DFT results

[BEEF-vdW] LaY2Ga6 (space group No. 166): density of states N(E) averaged over approximately EF ± 0.4 eV = 0.494 states/eV per atom, mixing energy relative to LaGa2 and YGa2 in the P6/mmm structure = 10.56 meV per atom
[r²SCAN+rVV10] Ag3ZnAl6 (space group No. 164), neutral Ag antisite on the Zn site (Ag_Zn), 40-atom cell: density of states N(E) averaged over approximately EF ± 0.4 eV = 0.299 states/eV per atom
[TM] La2Pd4AuSb3 (space group C222), Cu substituting for Pd (site 2 of 3), 1 in 12: density of states N(E) averaged over approximately EF ± 0.4 eV = 0.431 states/eV per atom
[MVS] Y8As4PSe3 (space group No. 166): density of states N(E) averaged over approximately EF ± 0.4 eV = 0.275 states/eV per atom
[r²SCAN] NiCo2Ge2 (space group No. 51): density of states N(E) averaged over approximately EF ± 0.4 eV = 0.638 states/eV per atom
[PBEsol] Au7Ag2 (space group P-31m): density of states N(E) averaged over approximately EF ± 0.4 eV = 0.270 states/eV per atom
[WC] α-Ta2C (space group P-3m1): density of states N(E) averaged over approximately EF ± 0.4 eV = 0.291 states/eV per atom
[r²SCAN] Zr3V2C5 (space group No. 166), neutral vacant Zr site (Va_Zr) (site 1 of 2), 40-atom cell: density of states N(E) averaged over approximately EF ± 0.4 eV = 0.365 states/eV per atom